Calculations on an O atom (bonded to 2 In and 1 Ga; 3.67 Å from the defect) at an O vacancy holding one H (charge -1; as H on metal; the missing O was bonded to 1 In, 1 Ga and 2 Zn; nearest metals Ga at 2.0 Å, In at 2.1 Å, Zn at 2.3 Å, Zn at 2.4 Å and In at 3.6 Å) in a-InGaZnO4 with LAK on r2SCAN geometries (remark: such values missed their lab check; a learned potential made the glass; it may ionize in a larger cell; metals trap two of the electrons, and in HSE06 such forms are almost never as stable as charge +1) yield a NQCC C_Q for ¹⁷O of 5.03 MHz.
Calculations on an O atom (bonded to H and C; donating an H bond to F, donating an H bond to O) of intact adsorbed hexafluoroacetylacetone (enol) on fluorinated monoclinic HfO2(-111), with 18.3 F per nm² (coverage 0.76 per nm²) with r2SCAN ΔSCF on r2SCAN+rVV10 geometries (remark: not checked against measurements; the surface is metastable, as it has a lower form; a bond of the surface opens) yield a core-level O 1s binding-energy shift (relative to O bonded to H and C in gaseous Hhfac) of 0.15 eV, an initial-state part of the O 1s shift (relative to O bonded to H and C in gaseous Hhfac) of 1.25 eV and a final-state (screening) part of the O 1s shift (relative to O bonded to H and C in gaseous Hhfac) of -1.10 eV.
Calculations on the reaction Ru(hfac)2(CO)2* → Ru(hfac)2(CO)* + CO* on Ru(0001) (hfac: hexafluoroacetylacetonate) with RPBE//rev-vdW-DF2 (remark: the top lies below the separated reactants or products) yield an ETS − E(gas-phase reactant) of 0.56 eV.
With r2SCAN+rVV10, we obtain for HF on partially silylated alpha-cristobalite SiO2(101) with 2.4 OSiMe3 and 2.4 OH per nm² (non-dissociative adsorption, θ = 0.61 nm⁻²) (remark: one of several forms of this termination) a minimum H-bond length, adsorbate F-H···O (H···acceptor distance) of 1.63 angstrom and a largest change in F-H bond length on adsorption of 0.033 angstrom.